DFT results

Crystal & Space group & Functional & Average volume per atom [A^3/atom] \\
\hline
CaCuBi & No. 186 & SOGGA & 23 \\